1. ordered Mg0.8Zn0.2O (C2/m, no. 12), element: O: an NMR calculation (GIPAW in r²SCAN-L, calibrated on measured shifts) mean shift of ¹⁷O 37 ppm